Calculated properties

## beta-brass (CuZn) (Pm-3m), (110) surface
DFT (r2SCAN) results
work function: 4.78 eV

## Cs2PdTe2 (Immm), (031) surface
r²SCAN+rVV10 results
surface energy: 0.42 J/m²

## CuCdScS3 (R3m)
DFT (r2SCAN) results
electronic permittivity by r2SCAN: 7.78

## Sr2C2O (Pnma, #62)
DFT (r2SCAN) results
shear modulus: 15 GPa
Young's modulus: 42 GPa

## GaZr2CS2 (P-3m1, #164), (0001) face, slab: large
RPBE results
adsorption energy of O by RPBE: 1.07 eV

## Ni3Cu6Ag2Au2Al6 (Cmmm, #65)
DFT (r2SCAN) results
bulk modulus: 149 GPa

## columbite-type SnO2, N(O)
r²SCAN+rVV10, against HSE06's band edges results
defect's donor level, below the conduction-band bottom: 1.84 eV
dopant acceptor level above the valence-band top: 2.90 eV
defect's deepest level, from the nearer band edge: 1.37 eV

## ordered Mg0.5Hg0.5Te (F-43m, #216)
r²SCAN+rVV10 results
shear modulus: 13 GPa
Young's modulus: 35 GPa